GaN, (Cd(Ga) + Mn(Ga)) complex, charge -1, spin 2, about Cs symmetry, nucleus: Ga with 4 N at 1.94 to 1.95 Å, 3.2 Å from the atom with the most spin, mean of 2 alike
functional: PBEsol on HSE06 geometries
e²qQ/h for ⁶⁹Ga: -3.89 MHz
Voronoi spin population of the atom: 0.012 electrons